Computed values

[r2SCAN] V4GaC3 (P6_3/mmc), interstitial B (B_i): change of the cell's net moment with one B atom added = 0.00 μB
[r2SCAN] Hf3C2O (C2/m), interstitial B (B_i): change of the cell's net moment with one B atom added = 0.00 μB
[r2SCAN] Ni2Si3 (P63/mmc), interstitial B: change of the cell's net moment with one B atom added = 0.00 μB
[r2SCAN] YZr3N4 (Pm-3m), interstitial B (B_i): change of the cell's net moment with one B atom added = 0.00 μB